| formula | symmetry | system | method | result |
|---|---|---|---|---|
| NiAl3 | Pmmm | (010)-plane biaxial strain: -0.8% | r²SCAN | maximum distance from Ni to its first-shell neighbors 2.743 Å; (010) out-of-plane strain 0.658 % |
| δ-TaNi3 | - | uniaxial strain ε = -2% along [100] | r²SCAN | maximum distance from Ni to its first-shell neighbors 2.713 Å; mean lateral strain ε_lat 0.593 % |
| Ni3Ag6InSb | Cm | -1% uniaxial strain along [010] | r²SCAN | maximum distance from Ni to its first-shell neighbors 3.005 Å |
| Ni2Se3S | C2/m | (010)-plane biaxial strain: +1.5% | r2SCAN+D3(BJ) | maximum distance from Ni to its first-shell neighbors 2.410 Å; (010) out-of-plane strain -0.746 % |
| Ni2Se | Cmcm | -1% uniaxial strain along [001] | r2SCAN+rVV10 | maximum distance from Ni to its first-shell neighbors 2.513 Å; mean lateral strain ε_lat 0.333 % |
| VNi5 | Cmmm | -1.5% uniaxial strain along [001] | r²SCAN | maximum distance from Ni to its first-shell neighbors 2.529 Å; mean lateral strain ε_lat 0.580 % |
| Ru2IrCo3Ni2 | Pmmm | (001)-plane biaxial strain: +0.75% | GGA-PBEsol | maximum distance from Ni to its first-shell neighbors 2.584 Å; (001) out-of-plane strain -0.761 % |
| BaAgNiAl5 | C2/m | uniaxial strain ε = -0.75% along [010] | r²SCAN | maximum distance from Ni to its first-shell neighbors 2.523 Å; mean lateral strain ε_lat 0.139 % |